DFT results

compound	symmetry	case	method	result
intermetallic ScAgZn2	Fm-3m	-	optB88-vdW	average DOS within approximately ±0.2 eV of the Fermi level 0.396 states/eV per atom; average Fermi velocity 5.727 10⁵ m/s
intermetallic NbCoNiAl	F-43m	uniaxial [111] strain of -1%	optB88-vdW	average DOS within approximately ±0.2 eV of the Fermi level 0.992 states/eV per atom; average Fermi velocity 2.143 10⁵ m/s; spin polarization around the Fermi energy -24.52 %; max. atomic spin moment ms 0.535 Bohr magnetons